Computed values

Q: What does HSE06-D3(BJ)//r2SCAN+rVV10 give for the etch step *Ga + *OH + HCl(g) → *Ga-Cl + H2O(g) (HCl turning OH into H2O; once the site has reacted with 1 HCl) on β-Ga2O3(010) surface without terminating groups (1.37 nm² surface cell) (remark: not checked against measurements; a barrierless path may exist; the surface is metastable, as it has a lower form)?
A: The activation energy from the adsorbed state is 0.20 eV, the transition-state energy minus the sum of the isolated reactant energies is -0.09 eV and the reverse barrier from the adsorbed products is 1.30 eV.

Task: estimate the RPBE result for Mo at the Σ = 5 (310)[001] symmetric tilt grain boundary in bcc W (solute coverage 1.26 atoms/nm²) (remark: the same calculation in r2SCAN missed its lab check).
Answer: segregation energy at the most favorable segregation site, referenced to the lowest-energy bulk W site (negative means segregation is favorable) -0.10 eV

Q: What does r2SCAN+rVV10 give for the reaction Al(OiPr)3* → Al vacancy + Al(OiPr)3(g) at a top Al atom (originally bonded to 5 F) on alpha-AlF3 (01-12), 5-fold coordinated site (1.92 nm² surface cell) (remark: not checked against measurements; a state may be metastable)?
A: The energy change on desorption of the etch product is 5.36 eV.

Q: What does ωB97X-D3(BJ) give for the gas-phase protolysis Ru(Me-amd)2(CO)2 + HI → Ru(Me-amd)I(CO)2 + HMe-amd (HMe-amd: N,N'-dimethylacetamidine, Me-amd: N,N'-dimethylacetamidinate)?
A: The entropy change at 298 K and 1 bar from the separated reactants to the singlet activated complex of step 2 of 2 is -171.9 J/(mol K) and the vibrational zero-point term in H(TS) − H(separated reactants) for elementary step 2 of 2 along the singlet route is 20.6 kJ/mol.

Q: What does HSE06 ΔSCF on r2SCAN+rVV10 geometries give for a surface Zn atom (bonded to O and 2 F, and to Cl of the adsorbate; 1.3 Å below the adsorbate-free surface's top heavy atom) beside reacted SiCl4 (split into Cl3Si (on O) and Cl (on Zn)) on fluorinated ZnO(10-10) surface of wurtzite, 11.9 F per nm² (θ = 0.75 nm⁻²) (remark: its lab check passed, but had no case like this; the surface is metastable, as it has a lower form; other products may be lower)?
A: The Zn 2p3/2 chemical shift referenced to the substrate's own Zn 2p3/2 line is 0.78 eV.

Q: What does r2SCAN with half a core hole give for an O atom (neighbours In at 2.09 Å (which has 5 O), In at 2.13 Å (6 O), In at 2.27 Å (6 O), Zn at 2.30 Å (5 O)) in amorphous In-Zn oxide (In:Zn = 1:2) (defect-free, quenched sample 2, 1 eV broadening, energy scale calibrated to ZnO's measured peak) (remark: such values missed their lab check; a learned potential made the glass)?
A: The oxygen K-edge XAS onset (0.25 Mb cross-section threshold) is 531.37 eV, the center of gravity of the O K-edge absorption from 528 to 548 eV is 538.17 eV, the position of the 1st of 3 absorption peaks at the O K edge is 533.7 eV, the O K-edge NEXAFS peak energy (2nd peak out of 3) is 537.3 eV and the energy position of peak 3 of 3 in the O K-edge absorption spectrum is 539.6 eV.

Q: What does r2SCAN ΔSCF on r2SCAN+rVV10 geometries give for a C atom (in a molecule with no bond to the surface; bonded to 3 H and O; one of 3 alike) of intact adsorbed PO(OMe)3 on α-cristobalite SiO2(101) slab with single (Q3) silanols at a coverage of 4.9 nm⁻² (θ = 0.61 nm⁻²) (remark: its lab check passed, but had no case like this)?
A: The EB(C 1s) (adsorbate-free surface E_vac = 0, calibrated to one experimental line) is 292.79 eV.

Q: What does HSE06 hybrid DFT give for interstitially incorporated C close to where the Al2O3 film meets the 4H-SiC(0001) substrate (1.0 Å into the amorphous Al2O3 from interface 1, the Si face, (0001), of 4H-SiC against Al2O3, bonded to 1 O + 1 Si at charge +2, bonded to 1 Al + 1 H + 1 O + 1 Si at charge -2) (remark: one site in one model; this method missed its lab check)?
A: The isotropic C-13 hyperfine coupling of the atom with the most spin at charge state +1 is 72.1 MHz.

Task: estimate the LAK on r2SCAN geometries result for an O atom (bonded to 1 In and 3 Zn; 3.21 Å from the defect) at an O vacancy (charge +2; the missing O was bonded to 4 Zn; nearest metals Zn at 1.7 Å, Zn at 2.4 Å, Zn at 2.7 Å, Zn at 2.9 Å and In at 3.1 Å) in amorphous In-Zn-O with In:Zn = 1:5 (remark: such values missed their lab check; a learned potential made the glass; includes a lasting rearrangement of the glass).
Answer: C_Q(¹⁷O) 2.41 MHz

Q: What does LC-ωPBE-D3(BJ)/SMD//B3LYP-D4 give for Ge-Ge bond cleavage by F⁻ in the germanium cluster model GeH2(GeH3)-GeH3 in water (explicit solvation by 2 extra waters, 1 molar etchant, direct channel, not via an adduct) (remark: this method missed its lab check; no saddle was found, so a constrained structure stands in for it)?
A: The G_rel(TS2) at 25 °C (Ge–O bond making, isolated reactants = 0) is 146.9 kJ/mol.

Q: What does transition-state theory on r2SCAN+rVV10 give for the reaction Ge2H6(g) → Ge2H5* + H* (dissociative adsorption) at the two atoms of the upper terrace's last dimer (bare Si and bare Si) on bare Si(001)-(2×1) surface with rebonded SB steps (4.73 nm² surface cell) (remark: this method missed its lab check on barriers; the steps were kept buckled, though a level form with spins is lower in some methods)?
A: The log10 k (s⁻¹) for barrier crossing from the adsorbed state, 800 °C is 9.9 and the log10 k (s⁻¹) for barrier crossing from the adsorbed state, 1000 °C is 10.2.

Task: estimate the ωB97M-V/C-PCM//B3LYP-D4 with no outer waters result for the equilibrium between [Sn(H2O)5]²⁺ + C10H12N2O8⁴⁻ and [Sn(C10H12N2O8)]²⁻ + 5 H2O in water (ligand, in any protonation state: ethylenediaminetetraacetate) (remark: the same calculation in ωB97M-V/SMD missed its lab check).
Answer: lg K for complex formation at 25 °C 61.3

Q: What does DFT (PBEsol) give for the band of the antisymmetric deformation of CH3 bonded to three Mo (the higher in wavenumber of 2 such; one mode per cell) at the reacting site after the step InMe3 → InMe2* + Me* on uncovered (110) face of molybdenum (cell area 1.1 nm²) (remark: such values missed their lab check in r2SCAN+rVV10; the product may have lower forms)?
A: The ω_harm is 1248 cm⁻¹.

Task: estimate the r2SCAN meta-GGA result for substitutional Zn on the Ta site (Zn(Ta)) in hexagonal tantalum nitride (Ta5N6) (P63/mcm) (most favorable crystallographically distinct site) (remark: not checked against measurements; the ideal crystal is unstable in this method).
Answer: solution energy of Zn relative to bulk Zn and bulk Ta 1.13 eV

Q: What does r2SCAN meta-GGA give for a Ti–C defect pair (Ti(In)–C(O)) in bixbyite In2O3 (charge +2, C1 symmetry, local vibrational mode: the highest of 2, mainly a stretch of O-C)?
A: The fractional contribution of the defect's carbon atom to the kinetic energy of the mode is 0.58, the fraction of the mode's kinetic energy on one O atom 1.39 Å from the defect C atom is 0.40 and the angle of the mode eigenvector to a ⟨110⟩ axis at the defect's carbon atom is 8 deg.

Q: What does r2SCAN meta-GGA give for an ordered alloy with Sb on 1 of 16 Ge sites in Ge (Fd-3m) (neutral Ge15Sb cell of symmetry R3m, in tension along [111], other stresses relaxed)?
A: The stored elastic energy at 15% elongation is 139.7 meV/atom, the stored elastic energy at 17.5% elongation is 181.8 meV/atom, the stored elastic energy at 20% elongation is 224.5 meV/atom and the stored elastic energy at 22.5% elongation is 262.7 meV/atom.